First-principles data

Interstitial Re in NbC (space group Fm-3m) was studied in DFT (r2SCAN) (remark: not checked against measurements), where its heat of solution of Re from bulk rhenium equals 9.13 eV.
Within PBEsol on r2SCAN geometries, Re at an interstitial site in hexagonal niobium disilicide (space group P6_222) (remark: not checked against measurements) is found to have a heat of solution of Re from bulk rhenium of 4.10 eV.
B trapped at a vacancy of Zr in ZrN (space group Fm-3m) (B next to 3 N, including the vacancy's formation, B taken from B2H6 with release of H2, removed Zr referred to the pure element) was studied in RPBE on rescaled r2SCAN geometries (remark: not checked against measurements), where its solution energy E_sol excluding zero-point energy equals 4.47 eV and its heat of solution with the ZPE correction calculated in r2SCAN equals 4.17 eV.
Ga on the Al site in tetragonal Ru2Al3 (space group I4/mmm) (energetically preferred site among the inequivalent ones) was studied in RPBE on r2SCAN geometries (remark: not checked against measurements), where its defect formation energy of dissolved Ga, chemical potentials fixed by bulk Ga and bulk Al equals 0.61 eV.
C trapped at a vacancy of Si in Pd2Si (space group P-62m) (the lowest of the inequivalent Si sites, C next to 6 Pd, including the vacancy's formation, C taken from diamond, removed Si referred to the pure element) was studied in r2SCAN+rVV10 on rescaled r2SCAN geometries (remark: not checked against measurements), where its solution energy E_sol excluding zero-point energy equals 4.30 eV.
Within RPBE on r2SCAN geometries, an P atom dissolved interstitially in amorphous Mo2C (relaxation started from the biggest holes in the network, averaged over sites) (remark: not checked against measurements; a learned potential made the glass) is found to have a heat of solution relative to bulk P of -0.17 eV.
Within optB86b-vdW on r2SCAN geometries, Be on the Si site in orthorhombic iridium monosilicide (space group Pnma) (remark: not checked against measurements) is found to have a defect formation energy of dissolved Be, chemical potentials fixed by bulk Be and bulk Si of 1.14 eV.
Within RPBE on r2SCAN geometries, an Bi atom dissolved interstitially in amorphous Ta50C25N25 (relaxation started from the biggest holes in the network, averaged over sites) (remark: not checked against measurements; a learned potential made the glass; an estimate, as the glass settled further at some sites) is found to have a heat of solution relative to bulk Bi of 2.83 eV.
Sc on the Si site in tetragonal molybdenum disilicide (space group I4/mmm) was studied in RPBE on r2SCAN geometries (remark: not checked against measurements; may not be converged with the cell's size), where its defect formation energy of dissolved Sc, chemical potentials fixed by bulk Sc and bulk Si equals 1.15 eV.
Within DFT (r2SCAN), W at an interstitial site in hexagonal Ti2AlC (space group P6_3/mmc) (remark: not checked against measurements; a lower, disordered structure isn't counted; it pushes an atom of Ti off its site) is found to have a heat of solution of W from bulk tungsten of 2.71 eV.
Within RPBE on r2SCAN geometries, Zn on N's site in V2N (space group P-31m) (the lowest of the inequivalent sites) (remark: not checked against measurements) is found to have an E_sol(Zn) vs. bulk Zn and N2 of 6.41 eV.
Re on the Al site in cubic platinum dialuminide (space group Fm-3m) (chemical potentials bounded by the elemental phases or spontaneous vacancy formation, competing compounds not considered) was studied in RPBE on r2SCAN geometries (remark: not checked against measurements), where its Re impurity formation energy in the Pt-rich limit, referenced to bulk Re equals 1.39 eV and its Re impurity formation energy in the Al-rich limit, referenced to bulk Re equals 2.71 eV.
ruthenium interstitial in hydrogenated SiCN glass, 21 at.% hydrogen (charge state +3, EF at midgap, averaged over the lowest-energy site of each cell) was studied in DD-PBE0 on r2SCAN geometries (remark: not checked against measurements; the glass is a bond-switching model; charge or spin leaves the guest in some cells; the guest binds to a flaw of the glass in some cells; the glass settled further in some cells), where its solution energy relative to a free Ru atom equals 0.20 eV.
Mn on the Ti site in orthorhombic titanium disilicide (space group Cmcm) (chemical potentials bounded by the elemental phases or spontaneous vacancy formation, competing compounds not considered) was studied in optB86b-vdW on r2SCAN geometries (remark: not checked against measurements), where its Mn impurity formation energy in the Ti-rich limit, referenced to bulk Mn equals 2.07 eV and its Mn impurity formation energy in the Si-rich limit, referenced to bulk Mn equals 0.37 eV.
Within PBEsol on r2SCAN geometries, Hf on the Ti site in hexagonal titanium diboride (space group P6/mmm) (remark: not checked against measurements; may not be converged with the cell's size) is found to have a defect formation energy of dissolved Hf, chemical potentials fixed by bulk Hf and bulk Ti of 0.50 eV.
Fe at a substitutional site in tetragonal tantalum (space group P4_2/mnm) (energetically preferred site among the inequivalent ones) was studied in RPBE on r2SCAN geometries (remark: not checked against measurements), where its heat of solution of Fe from bulk iron equals -0.08 eV.
an Sn atom dissolved interstitially in amorphous In2O3 (charge state +4, EF at midgap, averaged over the lowest-energy site of each cell) was studied in PBEsol on r2SCAN geometries (remark: not checked against measurements; a learned potential made the glass), where its heat of solution relative to bulk Sn equals -4.51 eV and its solution energy relative to a free Sn atom equals -8.07 eV.
Re on the Si site in cubic trinickel silicide (space group Pm-3m) (chemical potentials bounded by the elemental phases or spontaneous vacancy formation, competing compounds not considered) was studied in RPBE on r2SCAN geometries (remark: not checked against measurements), where its Re impurity formation energy in the Ni-rich limit, referenced to bulk Re equals 0.50 eV and its Re impurity formation energy in the Si-rich limit, referenced to bulk Re equals 2.20 eV.
an extra La atom in amorphous W4N (relaxed from the largest voids, mean over sites) was studied in DFT (r2SCAN) (remark: not checked against measurements; a learned potential made the glass), where its heat of solution relative to bulk La equals 1.84 eV.
Cl at an interstitial site in hexagonal molybdenum phosphide (space group P-6m2) (ground-state configuration, Cl adjacent to 3 Mo and 6 P, Cl2 gas as the Cl reservoir) was studied in r2SCAN+rVV10 on rescaled r2SCAN geometries (remark: not checked against measurements), where its solution energy E_sol excluding zero-point energy equals 6.29 eV and its heat of solution with the ZPE correction calculated in r2SCAN equals 6.35 eV.
an Ti atom dissolved interstitially in amorphous HfAl2O5 (charge state +3, EF at midgap, averaged over the lowest-energy site of each cell) was studied in PBEsol on r2SCAN geometries (remark: not checked against measurements; a learned potential made the glass; the glass settled further in some cells), where its heat of solution relative to bulk Ti equals -2.25 eV and its solution energy relative to a free Ti atom equals -8.07 eV.
Fe on the Nb site in tetragonal Nb4N3 (space group I4/mmm) (energetically preferred site among the inequivalent ones) was studied in DFT (r2SCAN) (remark: not checked against measurements), where its defect formation energy of dissolved Fe, chemical potentials fixed by bulk Fe and bulk Nb equals 1.97 eV.
Within r2SCAN on r2SCAN+rVV10 geometries, one H2 molecule in Si-rich hydrogenated amorphous silicon nitride (a-SiN:H, 13 at.% H, Si52N56H16 supercell) (at the minimum-energy site of one simulation cell, centre 2.24 Å from the closest atom of the guest-free glass, closest contact H···H = 2.16 Å) (remark: not checked against measurements; the glass is a bond-switching model) is found to have a gas insertion energy E_ins (w.r.t. the free gas, negative for binding) of -0.01 eV.
an Ge atom dissolved interstitially in amorphous Ni50Zr50 (relaxation started from the biggest holes in the network, averaged over sites) was studied in PBEsol on r2SCAN geometries (remark: not checked against measurements; a learned potential made the glass), where its heat of solution relative to bulk Ge equals -0.96 eV.